Calculations on Ta4ZnB in P4/nbm with r²SCAN yield an incompressibility of 226 GPa.
With r²SCAN, we obtain for PbCu2Tm2 in No. 127 a ρ of 10.88 g/cm3, a ΔE vs. competing phases of 26 meV/atom and a DOS at the Fermi level of 0.43 per eV per atom.
Calculations on v_Bi[0] in Bi2SnMg in No. 122 (Bi-rich) with r²SCAN+rVV10 yield a formation energy of 1.47 eV.
With PBEsol, we obtain for Ti8CN7 in No. 225 a theoretical energy band gap of 0.00 eV.
With optB86b-vdW, we obtain for IrSr2 in No. 164 a ρ of 5.58 g/cm3, a ΔE vs. competing phases of 247 meV/atom and a DOS at the Fermi level of 0.66 per eV per atom.
Calculations on FeBe15O16 in No. 8 with PBE0 (remark: the magnetic order is undecided) yield a site magnetic moment (max.) of 3.21 μB, a μ_0M_s of 0.20 T and a min(E_non-FM) − E_FM of 0.0 meV per magnetic atom.
Calculations on InZr36Ge17N18 in No. 187 with r²SCAN yield a cell volume per atom of 15.9 Å3/atom.
With HSE06, we obtain for Mg2Si5N8 in Cc an E_form of -1.17 eV atom⁻¹.
With r²SCAN, we obtain for Al9Rh3Y2 in No. 63 a cell volume per atom of 16.6 Å3/atom.
With r²SCAN, we obtain for Sn18MoHf36P17 in No. 164 a theoretical energy band gap of 0.00 eV.
With r²SCAN, we obtain for AlZr2Ge in No. 38 an E_form of -0.77 eV atom⁻¹.
Calculations on AlZnAsS in No. 31 with derived from HSE06, and from the study of doping limits (r²SCAN+rVV10, against HSE06's band edges) yield a doping-limit window width of 1.31 eV.
Calculations on AlCo6Ge in No. 123 with PBEsol yield an E_form of -0.16 eV atom⁻¹.
Calculations on CaGe in No. 63 with r²SCAN yield an incompressibility of 52 GPa.
With HSE06, we obtain for NbLi7O6 in No. 146 a theoretical energy band gap of 5.37 eV.
Calculations on Pb_Te in SrTe3O8 in No. 84 with the study of a defect (r²SCAN, against HSE06's band edges, with one trapped carrier's self-interaction removed) yield a defect formation energy for a midgap Fermi level, minimized over the allowed atomic chemical potentials of 1.17 eV.
Calculations on the (111) surface of YNiRh2B in P4/mmm (no spin) with r²SCAN yield a surface energy γ of 2.13 J m⁻².
Calculations on Sc3Rh5B2 in P4/mbm with r²SCAN+rVV10 yield an incompressibility of 195 GPa.
With r²SCAN, we obtain for the ZrGa2-type Al2Ti(131) surface a r2SCAN-calculated adsorption energy E_ads for CO of -2.077 eV.
With r²SCAN, we obtain for Cl_i in alpha-V2Sr2O7 a single-atom chlorine binding energy in the host of -1.63 eV, an effective volume of one added chlorine atom of 22.0 Å^3 and a Cl-induced change in net cell magnetic moment (one atom added) of 1 μB.
Calculations on Co_Ga in Al2GaP3 in No. 9 with the study of a defect (r²SCAN, against HSE06's band edges) yield a defect formation energy for a midgap Fermi level, minimized over the allowed atomic chemical potentials of 1.54 eV and an E_form (lowest-energy defect site, midgap E_F, growth conditions favouring the defect) of 1.54 eV.
Calculations on ZrTe3 in No. 11 with r²SCAN+rVV10 yield a ρ of 6.67 g/cm3, a ΔE vs. competing phases of -16 meV/atom, a cohesion energy of 4.20 eV atom⁻¹ and a DOS at the Fermi level of 0.30 per eV per atom. In experiments on it, the density is 6970 kg/m³.
Calculations on LuAsSe in No. 62 with r²SCAN+rVV10 yield a cell volume per atom of 20.9 Å3/atom.
With G0W0@r²SCAN (with r²SCAN's spin-orbit coupling added), we obtain for Ga2Sr3O6 in No. 139 a theoretical direct bandgap E_g,dir (G0W0 with SOC) of 4.13 eV and a theoretical energy of the minimum direct gap above E_g in G₀W₀ with SO coupling of 0.71 eV.